{"formula": "zinc-blende GaAs", "sg": "F-43m", "case": "As on Ga's site next to a vacancy of Ga, charge 0, spin 1/2, about C1 symmetry, nucleus: As with 3 Ga at 2.41 to 2.45 Å, 3.67 Å from the atom with the most spin", "xc": "DD-PBE0 on HSE06 geometries", "remark": "probably depends on the cell's size", "arsenic-75 quadrupolar coupling constant CQ [MHz]": -44.8, "N↑ − N↓ in the atom's Voronoi cell [electrons]": 0.056}